Calculated properties

Formula & System & Functional & Remark & IR intensity per cell from the dynamic dipole normal to the surface [km/mol] \\
\hline
α-cristobalite SiO2(101) with a single-silanol density of 4.9 nm⁻² & band of the O-H stretch of OH bonded to Hf (the higher in wavenumber of 2 such; one mode per cell) at the reacting site after the step Hf-O-H* + SiH(NMe2)3 → Hf-O-SiH(NMe2)2* + HNMe2 (earlier: HfCl4 binds at O-H and loses Cl as HCl, then H2O replaces the grafted group's Cl with OH, releasing HCl (three times)), slab model with a cell area of 1.6 nm² & r2SCAN+rVV10 & not checked against measurements; the product may have lower forms & 8.7 \\